Calculated properties

thermal ALD cycle Ti(C6H6)2 → purge → Si2Cl6 → purge → H2 → purge for Ti5Si3 on the Si/Ti-terminated (0001) surface of Ti5Si3, doses: 10 Pa for 2 s then 100 Pa for 10 s then 100 Pa for 10 s, with 5 s purges by a mean-field microkinetic model on r2SCAN+rVV10//rev-vdW-DF2 (worse than guessing on published processes) (remark: this model missed its lab check; growth from the precursor alone may be false; the model has no sink for the precursor's carbon, so any that stays limits growth; some by-products' volatility is assumed; saturation is unsure, as dense layers rebuild the surface; etching, with solid SiC favoured; that may be false, as this functional puts deposition too far uphill) → net Si growth per cycle (400 °C) -0.43 atoms/nm², net Ti growth per cycle (400 °C) -0.72 atoms/nm²
thermal ALD of TiSi2 on Si/Ti-terminated C54-TiSi2(131) (axes a < b < c) from TiCpCl3, then SiH4, then H2, doses: 10 Pa for 2 s then 100 Pa for 10 s then 100 Pa for 10 s, with 5 s purges by a mean-field microkinetic model on optB88-vdW//rev-vdW-DF2 (worse than guessing on published processes) (remark: this model missed its lab check; the model has no sink for the precursor's carbon, so any that stays limits growth; some by-products' volatility is assumed; saturation is unsure, as dense layers rebuild the surface; no growth of TiSi2, with solid SiC favoured; that may be false, as this functional puts deposition too far uphill) → net Si growth per cycle (100 °C) 0.00 atoms/nm², net Ti growth per cycle (100 °C) 0.00 atoms/nm², net Si growth per cycle (200 °C) 0.00 atoms/nm², net Ti growth per cycle (200 °C) 0.00 atoms/nm², net Si growth per cycle (300 °C) 0.00 atoms/nm², net Ti growth per cycle (300 °C) 0.00 atoms/nm²